rev-vdW-DF2 gives the band of the antisymmetric deformation of CH3 bonded to N (the higher in wavenumber of 2 such; one mode per cell) at the reacting site before the step O-Hf(NEtMe)(OH)2* + H2O → O-Hf(OH)3* + HNEtMe (earlier: Hf(NEtMe)4 binds at O-H and loses NEtMe as HNEtMe, then H2O replaces the grafted group's NEtMe with OH, releasing HNEtMe (twice)) on low-cristobalite SiO2(101) (single-silanol coverage: 4.9 nm⁻²) (simulation cell of 1.6 nm²) (remark: not checked against measurements) an integrated IR absorption intensity per cell, polarised along the surface normal of 5.1 km/mol.